Calculated properties

| crystal | symmetry | case | method | distance between the Si-C neighbours that the load stretches most (at 0% shear strain) [Å] | distance between the Si-C neighbours that the load stretches most (at 1.4% shear strain) [Å] | distance between the Si-C neighbours that the load stretches most (at 3.5% shear strain) [Å] | distance between the Si-C neighbours that the load stretches most (at 7% shear strain) [Å] | distance between the Si-C neighbours that the load stretches most (at 10.5% shear strain) [Å] | distance between the Si-C neighbours that the load stretches most (at 14% shear strain) [Å] |
|---|---|---|---|---|---|---|---|---|---|
| SiC | P63mc | 4H polytype, in shear on (11-22) along [11-2-3], other stresses relaxed | r2SCAN | 1.885 | 1.891 | 1.901 | 1.920 | 1.942 | 1.967 |